Calculated properties

At the HSE level, alpha-boron [R-3m, no. 166] (-0.8% [11-20] uniaxial strain) shows a lattice constant a of 4.874 Å, a lattice constant c of 12.50 Å, a density of 2.525 g/cm³, a mean distance to the nearest neighbour of 1.714 Å, a shortest distance from B to its first shell of neighbours of 1.664 Å and a longest distance from B to its first shell of neighbours of 1.998 Å. In experiments on unstrained B (phase not stated), the density is 2.34 g/cm³ (298 K). In experiments on unstrained B (α-rhombohedral, R-3m), a = 4.908, c = 12.567 Å (hexagonal axes).

According to r²SCAN+rVV10, ZrMo3S2Te6 [P3m1, no. 156] has a formation energy of -0.5 eV/atom.

According to HSE, Cd3SnS2Se2 [Pmm2] has a density of states within about 0.2 eV of the Fermi level of 0.081 states/eV per atom.

At the OFR2 level, IrNiCu3Al5 [Cm, no. 8] (shear strain of +4.5% between the [100] and [010] directions) shows a density of states within about 0.2 eV of the Fermi level of 0.316 states/eV per atom.

At the r²SCAN-L level, Mg2ZrAu [I4/mmm] shows a formation energy of -0.3 eV/atom.

At the LDA level, CoPt2Pd [P4/mmm, no. 123] (↑↑↓↓ spin order) shows a largest spin moment on one atom of 1.692 μB.

According to HSE, Nb5W4Co [P4/mmm, no. 123] (biaxially strained by +3% in the (100) plane) (remark: not the ground state; doubtful) has a density of states within about 0.2 eV of the Fermi level of 0.553 states/eV per atom, an energy relative to the unstrained cell of 36.09 meV/atom and a mean in-plane stress, positive in tension of 10.75 GPa.

At the vdW-DF-cx level, ScRh4In3 [R-3m, no. 166] shows a density of states within about 0.2 eV of the Fermi level of 0.540 states/eV per atom.

At the LDA level, BaPtCdGa2 [I-4m2, no. 119] (-0.75% [110] uniaxial strain) shows a computed band gap of 0.0 eV.

According to HSE, NpSn3 [Pm-3m] (+4.5% biaxial strain in the (001) plane, other dimensions held) has a density of states within about 0.4 eV of the Fermi level of 0.514 states/eV per atom and a largest spin moment on one atom of 3.960 μB. As measured, unstrained NpSn3 (Pm-3m) has an ordered moment of 0.28 μB (for Np).

According to HSE06@PBE, ordered Sn0.5Ge0.5Se [Pm, no. 6] (-0.75% [010] uniaxial strain) has a computed band gap of 1.0 eV.

According to r²SCAN+D4, C2H6N10O2 [P-1] (-1% biaxial strain in the (001) plane) has an energy relative to the unstrained cell of 0.365 meV/atom and a mean in-plane stress, positive in tension of -0.685 GPa.